DFT results

1. Sr3AlO (space group Pm-3m), neutral O vacancy, 40-atom cell, from the pure elements: MACE-MPA-0 (machine-learned potential) formation energy 6.23 eV
2. V12Cr2FeRu (space group #139): SCAN computed band gap 0.00 eV
3. Ga5Al2N7 (space group Imm2), As substituting for N (site 4 of 4), 7.14% As: GW (G0W0 from r2SCAN) computed widest gap near the Fermi level 2.090 eV, computed gap between filled and empty levels 2.090 eV
4. GdNiAl (space group P-62m), (10-10) surface, 5.9 Å film: SevenNet-0 (machine-learned potential) surface energy 1.15 J/m2
5. RhPt8 (space group #139), Ag(Pt) (next to 11 Pt and 1 Rh), 1 in 24: GGA-PBEsol (remark: doubtful: the average over energy may be far from the value at the Fermi level itself, and can even change the other way) density of states within about 0.4 eV of the Fermi level 1.520 states/eV per atom
6. Y3MnAl3SiGe (space group #174): PBEsol+SOC magnetic moment 0.19 μB/atom
7. BaAu2P4 (space group #70), Pb(P), 1 in 16: r²SCAN lattice constant a 6.400 Å, lattice constant b 9.262 Å, lattice constant c 22.69 Å, mean distance from the doped site to its 3 nearest neighbours 2.710 Å, change in volume per atom 3.015 %
8. (010) Sn3GeSi2 surface (space group #8), 6.4 Å film, hydrogen-capped: HISS (remark: doubtful: this k-mesh is coarse for a metal) ionization potential 5.21 eV